Simulation summary

crystal	space group	case	method	formation energy [eV/atom]
RbCu<sub>2</sub>Sb<sub>2</sub>	I4/mmm, tetragonal	-	r2SCAN	-0.16
Y<sub>4</sub>TiN<sub>5</sub>	Immm, orthorhombic	-	r2SCAN	-1.84
VAs	P6<sub>3</sub>/mmc, hexagonal	without spin polarization	r2SCAN	-0.53
Ba<sub>8</sub>Ca<sub>8</sub>La<sub>8</sub>Bi<sub>7</sub>AsO<sub>48</sub>	C2/m, monoclinic	-	r2SCANh	-2.63